## Cd3BeS4 in I-42m, no. 121, Ge-for-Cd substitution
the study of a defect (r2SCAN, against HSE06's band edges) results
defect formation energy at mid-gap under the most favorable growth conditions: 1.04 eV
defect formation energy at mid-gap on the lowest-energy site under the most favorable growth conditions: 0.76 eV

## Ag2CuPO4 in P1, no. 1, Mo-for-Cu substitution
the study of a defect (r2SCAN, against HSE06's band edges) results
defect formation energy at mid-gap under the most favorable growth conditions: 5.30 eV

## ZnHfN2 in P3m1, no. 156, C interstitial
the study of a defect (r2SCAN, against HSE06's band edges) results
defect formation energy at mid-gap under the most favorable growth conditions: 4.13 eV
formation energy of the interstitial with the Fermi level at midgap, referenced to the pure element: 4.13 eV

## silver metaborate (AgBO2) in Cc, no. 9, Zn-for-B substitution
the study of a defect (r2SCAN, against HSE06's band edges) results
defect formation energy at mid-gap under the most favorable growth conditions: 0.60 eV
defect formation energy at mid-gap on the lowest-energy site under the most favorable growth conditions: 0.60 eV

## ordered ZnTe0.5Se0.5 in P-4m2, no. 115, Sb-for-Te substitution
the study of a defect (r2SCAN+rVV10, against HSE06's band edges, with one trapped carrier's self-interaction removed) results
defect formation energy at mid-gap under the most favorable growth conditions: 0.56 eV

## Ba2Bi2O5 in P21/c, no. 14, Ni interstitial
the study of a defect (r2SCAN, against HSE06's band edges) results
defect formation energy at mid-gap under the most favorable growth conditions: 1.33 eV
formation energy of the interstitial with the Fermi level at midgap, referenced to the pure element: 1.33 eV

## galena (lead(II) sulfide) in Fm-3m, no. 225, Cl interstitial
the study of a defect (r2SCAN+rVV10, against HSE06's band edges) results
defect formation energy at mid-gap under the most favorable growth conditions: 2.25 eV
formation energy of the interstitial with the Fermi level at midgap, referenced to the pure element: 0.73 eV

## Ag2MgGeO4 in I-4, no. 82, Ag self-interstitial
the study of a defect (r2SCAN, against HSE06's band edges) results
defect formation energy at mid-gap under the most favorable growth conditions: 1.25 eV
formation energy of the interstitial with the Fermi level at midgap, referenced to the pure element: 1.19 eV